| compound | symmetry | system | theory | remark | result |
|---|---|---|---|---|---|
| clean Cu(111) | - | reaction NH3 → NH2* + H* (dissociative adsorption), 0.88 nm² cell | r2SCAN+rVV10 | - | q_Bader of the reacting N atom at the TS -1.11 e; q_Bader of the reacting H atom at the TS -0.01 e |
| hydroxylated monoclinic HfO2(-111) slab carrying 2.3 bridging and 2.3 terminal OH groups per square nanometer | - | band of the Hf-O stretch of OH bonded to two Hf (mixed with the bend of OH bonded to two Hf; the higher in wavenumber of 2 such; one mode per cell) at the reacting site before the step O-HfCl3* + H2O → O-HfCl2(OH)* + HCl (earlier: HfCl4 binds at O-H and loses Cl as HCl), 1.3 nm² cell | r2SCAN+rVV10 | - | average length of the bonds undergoing the stretching vibration 2.047 angstrom; Cartesian interatomic force constant along the bond 11.4 eV/Å² |
| gaseous AgF2 | - | name: silver difluoride | binary-encounter-Bethe (BEB) theory on G0W0 levels//ωB97X-D3(BJ) | not checked against measurements | σ_ion (total, electron impact, 15 eV) 0.330 Å²; σ_ion (total, electron impact, 20 eV) 1.68 Å²; σ_ion (total, electron impact, 30 eV) 3.94 Å²; σ_ion (total, electron impact, 50 eV) 6.22 Å²; σ_ion (total, electron impact, 70 eV) 7.10 Å²; σ_ion (total, electron impact, 100 eV) 7.50 Å² |
| monoclinic ZrO2 | P21/c | Ge on Zr's site next to Sr on Zr's site, charge -1, spin 1/2, about C1 symmetry, nucleus: Zr with 7 O at 2.00 to 2.36 Å, 2.15 Å from the atom with the most spin | HSE | this charge is never the stable one; the isotropic part is numerically unsure by about 3 MHz; the isotropic part lacks core polarization | ⁹¹Zr hyperfine interaction tensor eigenvalue closest to zero 11.7 MHz; zirconium-91 principal hyperfine coupling (intermediate in magnitude) 13.2 MHz; largest-magnitude principal value of the ⁹¹Zr hyperfine tensor 14.1 MHz |
| anatase TiO2 | I41/amd | Al on Ti's site next to Y on Ti's site, charge -1, spin 1/2, about Cs symmetry, nucleus: O with 1 Al at 1.89 Å and 2 Ti at 1.89 to 1.99 Å, 2.64 Å from the atom with the most spin, mean of 2 alike | r2SCAN on HSE06 geometries | this charge is never the stable one; in a test radical the isotropic part was over 25% off the all-electron value | isotropic ¹⁷O hyperfine constant A_iso -11.5 MHz; A_dip(¹⁷O) (A∥ = A_iso + 2A_dip) -7.49 MHz |
| alpha-Al2O3 | - | zinc dopant on an aluminum site (ZnAl), net spin 2 μB at charge +1 and 1 μB at charge 0 | HISS | - | mass-weighted displacement ΔQ between charge states +1 and 0 3.10 amu^½ Å; peak atomic displacement for the +1/0 charge-state pair 0.23 angstrom |
| surface reaction CH3C(O)2CHC(CH3)O* + O* ⟶ CH3C(O)2CHC(CH2)O* + OH* on the Rh(100) slab | - | - | harmonic transition-state theory on optB88-vdW//rev-vdW-DF2 | the same calculation in rev-vdW-DF2 missed its lab check on barriers; a lower path, on which other bonds change too, may exist | lg(k_f/s⁻¹) at 200 °C, site-normalised, unit coverages 3.2; lg(k_f/s⁻¹) at 300 °C, site-normalised, unit coverages 4.7; lg(k_f/s⁻¹) at 400 °C, site-normalised, unit coverages 5.8; common logarithm of the rate constant of the back reaction in s⁻¹ per site, at 300 °C and unit coverages 1.1 |
| bixbyite In2O3 | - | gallium–molybdenum defect pair (GaIn–MoIn), charge +1, spin 1, on the In site with 6 O at a mean 2.18 Å and the In site with 6 O at a mean 2.19 Å, about C1 symmetry, nucleus: In with 6 O at 2.16 to 2.27 Å, 3.38 Å from the atom with the most spin | DD-PBE0 on HSE06 geometries | the isotropic part lacks core polarization | Fermi contact hyperfine parameter a of ¹¹⁵In 114 MHz; b(¹¹⁵In) (A∥ = a + 2b) 1.69 MHz |